Simulation summary

At the SOGGA level, the hexagonal HfMoAs (10-10) surface [P-62m] (18.3-Å-thick slab) shows a work function φ of 4.00 eV.
At the HSE06 level, a (110)-oriented slab of MgY2Sc (thickness t ≈ 7 Å) shows a work function φ of 2.96 eV.
At the PBEsol level, the monoclinic BaAs3 (110) surface [P2_1/c] (9.9-Å-thick slab) shows a work function φ of 3.48 eV.
At the HSE06 level, the tetragonal LaPb (001) surface [I4_1/amd] (16.6-Å-thick slab) shows a work function φ of 2.94 eV.
At the r2SCAN+SOC level, the cubic CuSn2 (111) surface [Fm-3m] (11.1-Å-thick slab) shows a work function φ of 4.24 eV.
According to optB88-vdW, the orthorhombic Y7Pt2Se2 (010) surface [Imm2] (7.5-Å-thick slab) has a work function φ of 3.71 eV.
At the r2SCAN level, a (001) film of Sc3Ga2N5 (about 8 Å thick ({110} on the underlying cubic axes), with P for the outermost N) (remark: doubtful) shows a work function φ of 4.49 eV.
According to HSE06, the (101) surface of Mg2Y3 [P4/mmm] (10.9 Å film) has a work function φ of 3.25 eV.
At the BEEF-vdW level, the tetragonal Nb2WSi2 (101) surface [P4/mbm] (9.3-Å-thick slab) shows a work function φ of 4.23 eV.
According to PBEsol, the orthorhombic Fe2P (100) surface [Pnma] (11.0-Å-thick slab) has a work function φ of 4.19 eV.
According to rev-vdW-DF2, a (001)-oriented slab of BaMg2Au (~13 Å thick, indexed on the ordered crystal's axes, outermost Mg replaced by In) has a work function φ of 3.83 eV.
At the r2SCAN level, the (100) surface of TaIr2Ga [I4/mmm] (8.0 Å film) shows a work function φ of 4.97 eV.
According to PBEsol, the tetragonal Ba9In4 (101) surface [I4/m] (5.4-Å-thick slab) has a work function φ of 2.31 eV.
According to rMS-RPBEl, a (010)-oriented slab of La6AgIn5 (thickness ≈ 8 Å, indexed as {110} in the underlying cubic cell) has a work function φ of 3.23 eV.
According to HSE06, the tetragonal Hf4IrAu (110) surface [P4/mmm] (6.8-Å-thick slab) has a work function φ of 3.85 eV.
According to r2SCAN+D3(BJ), a bismuth dopant on a tellurium site (Bi_Te) (6-fold site) in a sheet of As4S3Te3 (substituted fraction x = 1/6) (remark: doubtful) has a work function φ of 5.44 eV.
At the HSE06 level, the (110) surface of Y2Nb2C3 [C2/m] (9.7 Å film) shows a work function φ of 2.37 eV.
According to r2SCAN, the tetragonal MoCu (110) surface [P4/mmm] (5.4-Å-thick slab) has a work function φ of 4.22 eV.
At the rMS-RPBEl level, a (100)-oriented slab of NbPt3 (thickness t ≈ 9 Å) shows a work function φ of 4.92 eV.
According to r2SCAN+rVV10, the monoclinic Zr3CoBi (100) surface [P2_1/m] (13.5-Å-thick slab) has a work function φ of 3.76 eV.
At the vdW-DF-C09 level, a (010)-oriented slab of Sr4RhAg (~14 Å thick, indexed on the ordered crystal's axes, outermost Sr replaced by Ba) shows a work function φ of 0.98 eV.
At the vdW-DF2 level, the hexagonal Sr2Au3Al6 (10-10) surface [P-62m] (13.7-Å-thick slab) shows a work function φ of 2.77 eV.
According to r2SCAN, the (110) surface of Zr4Zn3Al [P4/mmm] (6.5 Å film) has a work function φ of 3.86 eV.
According to PBEsol, the (100) surface of ZrV2B2 [I4/mmm] (6.8 Å film) has a work function φ of 4.15 eV.
According to rev-vdW-DF2, the tetragonal IrNi2 (001) surface [I4/mmm] (20.6-Å-thick slab) has a work function φ of 4.89 eV.
According to r2SCAN, the hexagonal V4AuCuC2 (11-20) surface [P-6m2] (7.2-Å-thick slab) has a work function φ of 4.03 eV.
At the rVV10 level, a (010)-oriented slab of Sc3Sb2Te (t_film ≈ 12 Å, surface ∥ parent {110}_cubic, outermost Sb → As) shows a work function φ of 3.98 eV.
According to vdW-DF, the monoclinic La3NiCu3 (001) surface [C2/m] (14.5-Å-thick slab) has a work function φ of 2.43 eV.
According to r2SCAN, the orthorhombic Ti3CoSi2 (001) surface [Pnnm] (11.2-Å-thick slab) has a work function φ of 4.10 eV.
At the r2SCAN+D3(BJ)+SOC level, the hexagonal TiAuAl (11-20) surface [P6_3/mmc] (4.4-Å-thick slab) shows a work function φ of 4.71 eV.
According to r2SCAN, the orthorhombic Mn6FeCo5 (001) surface [Immm] (5.9-Å-thick slab) (remark: doubtful) has a work function φ of 4.43 eV.
According to HSE06, the hexagonal BaIrO3 (10-10) surface [P6_3mc] (9.9-Å-thick slab) has a work function φ of 3.45 eV.